Computed values

We ran r2SCAN on strontium ferrate(IV) (R-3m) and found that its density ρ is 5.45 g/cm3 and its crystal binding energy relative to isolated atoms is 5.24 eV/atom. In experiments on SrFeO3 (perovskite, Pm-3m), the density is 5.488 g/cm³ (from unit-cell volume).